We ran LDA on CdSnSeO6 in P312 and found that its V/N is 11.7 Å3/atom.